DFT results

We ran r2SCAN meta-GGA on Mn4AuAlC2 in P-6m2, hexagonal and found that its DOS at EF with SOC is 0.17 per eV per atom.